First-principles data

| formula | space group | method | remark | enthalpy of mixing ΔH_mix from the Cm end members PbGe₃SSe₃ and PbGe₃STe₃ [meV/atom] |
|---|---|---|---|---|
| PbGe₃STe₂Se | #8 | PET-OMat-S (machine-learned potential) | doubtful: the cell and its end members may not have kept one structure | 3.494 |